Compound & Case & Functional & Result \\
\hline
second intermediate in the aqueous cleavage of the Si-O bond of Si(OH)-O at a corner of the prism Si6O9, on the edge between its two triangles, whose other corners bear H (a cluster model of SiO2) by acid hydrolysis with H3O⁺ & 3 further explicit waters, etchant at 1 mol/L, associative path; at this point: adduct & ωB97M-V/SMD//B3LYP-D4 & bond order (Wiberg) of the Si–O linkage to the departing fragment 0.39; net atomic charge of the silicon centre from intrinsic atomic orbitals 1.89 e; leaving O atom charge (IAO) -0.84 e \\
the intermediate in the aqueous cleavage of the Si-O bond of Si(OH)3-OH by NH2O⁻ & 3 further explicit waters, etchant at 1 mol/L, associative path; at this point: adduct & ωB97M-V/SMD//B3LYP-D4 & bond order (Wiberg) of the Si–O linkage to the departing fragment 0.59; net atomic charge of the silicon centre from intrinsic atomic orbitals 1.85 e; leaving O atom charge (IAO) -0.97 e \\
first transition state in the aqueous cleavage of the Si-O bond of Si(OSi(OH)3)2F-OSi(OH)3 (a cluster model of SiO2) by OH⁻ & 3 further explicit waters, etchant at 1 mol/L, associative path; at this point: Si-O forms and H transfer & ωB97M-V/SMD//B3LYP-D4 & bond order (Wiberg) of the Si–O linkage to the departing fragment 0.67; net atomic charge of the silicon centre from intrinsic atomic orbitals 1.94 e; leaving O atom charge (IAO) -1.03 e; Wiberg bond order of the Si–O bond being formed 0.43 \\
the second transition state in the aqueous cleavage of the Si-O bond of SiF-O at a corner of the cage Si4O6, whose other corners bear H (a cluster model of SiO2) by acid hydrolysis with H3O⁺ & 3 further explicit waters, etchant at 1 mol/L, associative path; at this point: Si-O forms and H transfer & ωB97M-V/SMD//B3LYP-D4 & bond order (Wiberg) of the Si–O linkage to the departing fragment 0.59; net atomic charge of the silicon centre from intrinsic atomic orbitals 1.93 e; leaving O atom charge (IAO) -1.00 e; Wiberg bond order of the Si–O bond being formed 0.04 \\
the third intermediate in the aqueous cleavage of the Si-O bond of Si(OH)3-OGa(OH)2(H2O) (a cluster model of a silicate of Ga) by water (helped by H3PO4) & 3 further explicit waters, etchant at 1 mol/L, associative path; at this point: adduct & ωB97M-V/SMD//B3LYP-D4 & bond order (Wiberg) of the Si–O linkage to the departing fragment 0.42; net atomic charge of the silicon centre from intrinsic atomic orbitals 1.88 e; leaving O atom charge (IAO) -0.82 e \\
second intermediate in the aqueous cleavage of the Si-O bond of SiF3-OSiH3 (a cluster model of SiO2) by HF with H3PO4 & 3 further explicit waters, etchant at 1 mol/L, its parts already together, associative path; at this point: adduct & ωB97M-V/SMD//B3LYP-D4 & bond order (Wiberg) of the Si–O linkage to the departing fragment 0.53; net atomic charge of the silicon centre from intrinsic atomic orbitals 1.98 e; leaving O atom charge (IAO) -0.98 e \\
second transition state in the aqueous cleavage of the Si-O bond of Si(OSiH3)2(CH3)-OSiH3 (a cluster model of a low-k organosilicate) by NH2OH (by its O) & 3 further explicit waters, etchant at 1 mol/L, associative path; at this point: Si-O breaks and H transfer & ωB97M-V/SMD//B3LYP-D4 & bond order (Wiberg) of the Si–O linkage to the departing fragment 0.17; net atomic charge of the silicon centre from intrinsic atomic orbitals 1.78 e; leaving O atom charge (IAO) -1.02 e \\
third transition state in the aqueous cleavage of the Si-O bond of SiF3-OSiH3 (a cluster model of SiO2) by HO2⁻ (keeping its O-O bond) & 3 further explicit waters, etchant at 1 mol/L, associative path; at this point: 3 H transfers & ωB97M-V/SMD//B3LYP-D4 & bond order (Wiberg) of the Si–O linkage to the departing fragment 0.54; net atomic charge of the silicon centre from intrinsic atomic orbitals 1.91 e; leaving O atom charge (IAO) -1.01 e \\
first transition state in the aqueous cleavage of the Si-O bond of SiF3-OSi(OH)3 (a cluster model of SiO2) by HF2⁻ with NH4⁺ & 3 further explicit waters, etchant at 1 mol/L, its parts already together, associative path; at this point: Si-F forms and H transfer & ωB97M-V/SMD//B3LYP-D4 & bond order (Wiberg) of the Si–O linkage to the departing fragment 0.77; net atomic charge of the silicon centre from intrinsic atomic orbitals 2.10 e; leaving O atom charge (IAO) -1.02 e; Wiberg bond order of the Si–F bond being formed 0.17 \\
the first intermediate in the aqueous cleavage of the Si-O bond of Si(OH)2F-OSiH3 (a cluster model of SiO2) by acid hydrolysis with H3O⁺ & 2 further explicit waters, etchant at 1 mol/L, associative path; at this point: adduct & ωB97M-V/SMD//B3LYP-D4 & bond order (Wiberg) of the Si–O linkage to the departing fragment 0.41; net atomic charge of the silicon centre from intrinsic atomic orbitals 1.96 e; leaving O atom charge (IAO) -0.85 e \\
first transition state in the aqueous cleavage of the Si-O bond of Si(OH)3-OAl(OH)3⁻ (a cluster model of a silicate of Al) by water (helped by H3PO4) & 3 further explicit waters, etchant at 1 mol/L, associative path; at this point: Si-O forms & ωB97M-V/SMD//B3LYP-D4 & bond order (Wiberg) of the Si–O linkage to the departing fragment 0.51; net atomic charge of the silicon centre from intrinsic atomic orbitals 1.90 e; leaving O atom charge (IAO) -0.87 e; Wiberg bond order of the Si–O bond being formed 0.21 \\
third intermediate in the aqueous cleavage of the Si-O bond of Si(OPO(OH)2)(OSiH3)2-OSiH3 (a cluster model of SiO2) by water & 3 further explicit waters, in pure water, associative path; at this point: adduct & ωB97M-V/SMD//B3LYP-D4 & bond order (Wiberg) of the Si–O linkage to the departing fragment 0.39; net atomic charge of the silicon centre from intrinsic atomic orbitals 1.87 e; leaving O atom charge (IAO) -0.85 e \\
fourth intermediate in the aqueous cleavage of the Si-O bond of SiF3-OB(OH)3⁻ (a cluster model of borosilicate glass) by HF with H3O⁺ & 3 further explicit waters, etchant at 1 mol/L, its parts already together, associative path; at this point: adduct & ωB97M-V/SMD//B3LYP-D4 & bond order (Wiberg) of the Si–O linkage to the departing fragment 0.34; net atomic charge of the silicon centre from intrinsic atomic orbitals 1.99 e; leaving O atom charge (IAO) -0.70 e \\
the first intermediate in the aqueous cleavage of the Si-O bond of Si(OH)3-OGe(OH)3 (a cluster model of SiGe's oxide) by water (helped by H3PO4) & 3 further explicit waters, etchant at 1 mol/L, associative path; at this point: adduct & ωB97M-V/SMD//B3LYP-D4 & bond order (Wiberg) of the Si–O linkage to the departing fragment 0.70; net atomic charge of the silicon centre from intrinsic atomic orbitals 1.88 e; leaving O atom charge (IAO) -0.98 e \\
third transition state in the aqueous cleavage of the Si-O bond of Si(OSiH3)(OH)2-OSiH3 (a cluster model of SiO2) by water (helped by HF) & 3 further explicit waters, etchant at 1 mol/L, associative path; at this point: Si-O breaks & ωB97M-V/SMD//B3LYP-D4 & bond order (Wiberg) of the Si–O linkage to the departing fragment 0.20; net atomic charge of the silicon centre from intrinsic atomic orbitals 1.91 e; leaving O atom charge (IAO) -0.87 e \\
second transition state in the aqueous cleavage of the Si-O bond of Si(OSi(OH)3)F2-OSi(OH)3 (a cluster model of SiO2) by H3PO4 & 3 further explicit waters, etchant at 1 mol/L, associative path; at this point: Si-O breaks and 2 H transfers & ωB97M-V/SMD//B3LYP-D4 & bond order (Wiberg) of the Si–O linkage to the departing fragment 0.40; net atomic charge of the silicon centre from intrinsic atomic orbitals 2.00 e; leaving O atom charge (IAO) -0.91 e \\
first transition state in the aqueous cleavage of the Si-O bond of Si(OSiH3)2(CH3)-OSiH3 (a cluster model of a low-k organosilicate) by F⁻ & 3 further explicit waters, etchant at 1 mol/L, associative path; at this point: Si-F forms & ωB97M-V/SMD//B3LYP-D4 & bond order (Wiberg) of the Si–O linkage to the departing fragment 0.62; net atomic charge of the silicon centre from intrinsic atomic orbitals 1.79 e; leaving O atom charge (IAO) -1.03 e; Wiberg bond order of the Si–F bond being formed 0.19 \\
the second transition state in the aqueous cleavage of the Si-O bond of Si(OH)2-O in the ring Si(OH)2O(SiH2O)3 (a cluster model of SiO2) by HF & 3 further explicit waters, etchant at 1 mol/L, associative path; at this point: H transfer & ωB97M-V/SMD//B3LYP-D4 & bond order (Wiberg) of the Si–O linkage to the departing fragment 0.41; net atomic charge of the silicon centre from intrinsic atomic orbitals 1.92 e; leaving O atom charge (IAO) -0.91 e \\
second transition state in the aqueous cleavage of the Si-O bond of Si(CH3)3-OSiH3 (a cluster model of a low-k organosilicate) by water (helped by ethylenediamine) & 3 further explicit waters, etchant at 1 mol/L, associative path; at this point: Si-O breaks & ωB97M-V/SMD//B3LYP-D4 & bond order (Wiberg) of the Si–O linkage to the departing fragment 0.25; net atomic charge of the silicon centre from intrinsic atomic orbitals 1.51 e; leaving O atom charge (IAO) -1.04 e \\
Si(OH)$_{2}$F-OH in water & reactant, before attack at the bond written as a dash & ωB97M-V/SMD//B3LYP-D4 & bond order (Wiberg) of the Si–O linkage to the departing fragment 0.77; net atomic charge of the silicon centre from intrinsic atomic orbitals 2.03 e; leaving O atom charge (IAO) -0.91 e; HOMO eigenvalue -11.903 eV; orbital energy of the possibly diffuse LUMO 0.567 eV \\
second transition state in the aqueous cleavage of the Si-O bond of SiF-O at a corner of the cage Si4O6, whose other corners bear H (a cluster model of SiO2) by HF with H3O⁺ & 3 further explicit waters, etchant at 1 mol/L, its parts already together, associative path; at this point: Si-O breaks and H transfer & ωB97M-V/SMD//B3LYP-D4 & bond order (Wiberg) of the Si–O linkage to the departing fragment 0.37; net atomic charge of the silicon centre from intrinsic atomic orbitals 1.98 e; leaving O atom charge (IAO) -0.93 e \\
first intermediate in the aqueous cleavage of the Si-O bond of Si(OH)3-OH by two HF & 3 further explicit waters, etchant at 1 mol/L, its parts already together, associative path; at this point: adduct & ωB97M-V/SMD//B3LYP-D4 & bond order (Wiberg) of the Si–O linkage to the departing fragment 0.67; net atomic charge of the silicon centre from intrinsic atomic orbitals 1.92 e; leaving O atom charge (IAO) -0.88 e; Wiberg bond order (WBO) of the new silicon–fluorine bond 0.48 \\
transition state in the aqueous cleavage of the Si-O bond of Si(CH3)3-OH (a cluster model of a low-k organosilicate) by HF2⁻ & 3 further explicit waters, etchant at 1 mol/L, direct path with no adduct; at this point: Si-F forms, Si-O breaks and H transfer & ωB97M-V/SMD//B3LYP-D4 & bond order (Wiberg) of the Si–O linkage to the departing fragment 0.54; net atomic charge of the silicon centre from intrinsic atomic orbitals 1.55 e; leaving O atom charge (IAO) -0.81 e; Wiberg bond order of the Si–F bond being formed 0.15 \\
second transition state in the aqueous cleavage of the Si-O bond of Si(OH)3-OSn(OH)3 (a cluster model of a silicate of Sn) by water & 3 further explicit waters, in pure water, associative path; at this point: Si-O breaks & ωB97M-V/SMD//B3LYP-D4 & bond order (Wiberg) of the Si–O linkage to the departing fragment 0.23; net atomic charge of the silicon centre from intrinsic atomic orbitals 1.90 e; leaving O atom charge (IAO) -0.87 e \\